DFT-PBEsol run on trigonal C1 Mn6 N2 (P-31m, #162), neutral vacant Mn site (Va_Mn), 27-atom supercell, referenced to the pure elements finished: defect formation energy = 1.52 eV